rVV10 gives 4Hb-tantalum disulfide (-0.5% isotropic strain within the (0001) plane) a lowest optical phonon at the zone centre (negative if imaginary) of 18.76 cm⁻¹.
PET-MAD-S 1.6 (machine-learned potential) gives Cs<sub>5</sub>F<sub>4</sub>Br [C2/m] a lowest optical phonon at the zone centre (negative if imaginary) of 31.25 cm⁻¹.
SevenNet-0 (machine-learned potential) predicts that RbKAuBi [Ama2] has a lowest optical phonon at the zone centre (negative if imaginary) of 18.15 cm⁻¹.
r2SCAN gives AgMgInS<sub>3</sub> [Cm] a lowest optical phonon at the zone centre (negative if imaginary) of 39.73 cm⁻¹.
PBEsol predicts that LaCu2HgSi [I4mm] (on the lattice of LaZn2HgSi) has a lowest optical phonon at the zone centre (negative if imaginary) of 46.97 cm⁻¹.
LDA gives cubic barium zirconate a lowest optical phonon at the zone centre (negative if imaginary) of 91.55 cm⁻¹, a mean electronic relative permittivity of 4.921, a long-wavelength refractive index (mean over directions) of 2.218 and a birefringence (extraordinary less ordinary index) of 0.000. As measured, BaZrO3 (Pm-3m) has an electronic permittivity of 4.
PBEsol gives Sr<sub>5</sub>BaO<sub>6</sub> [C2/m] a lowest optical phonon at the zone centre (negative if imaginary) of 90.06 cm⁻¹, a mean electronic relative permittivity of 3.956 and a long-wavelength refractive index (mean over directions) of 1.989.
PBEsol gives AlIn<sub>6</sub>GaN<sub>8</sub> [P3m1] a lowest optical phonon at the zone centre (negative if imaginary) of 39.30 cm⁻¹.